Compound & Symmetry & Functional & Lattice constant a [angstrom] & Lattice constant b [angstrom] & c-axis lattice parameter [angstrom] & Theoretical density [g/cc] & Average nearest-neighbor distance [angstrom] & β angle of the conventional unit cell [°] \\
\hline
monoclinic SnGe2SiO8 & P2 & GGA-PBE & 4.446 & 5.427 & 4.873 & 5.937 & 1.853 & 92.17 \\